Simulation summary

* trigonal GaInP₂ (P3m1): PET-OMat-S (machine-learned potential) elastic stiffness c44 31.67 GPa